compound  case  method  remark  energy at the top of the minimum-energy path relative to the unreacted neutral site and isolated HF [eV]
oxygen vacancy near the interface between nitrided SiO2 and the polar faces of 4H-SiC  5.6 Å into the amorphous SiO2 from interface 1, the Si face, (0001), of 4H-SiC against nitrided SiO2, total charge 0, reaction: Si-Si + HF → Si-F + H-Si  HISS  one path at one site in one model; an end point may not be fully relaxed; may include a change elsewhere in the stack; more than one step, with one saddle converged; not checked against measurements  1.42